First-principles data

When a neutral H interstitial in YScNb2Ge2 (space group P4mm) (24-atom cell) is calculated with r2SCAN, the largest shift of a host atom is 0.119 Å.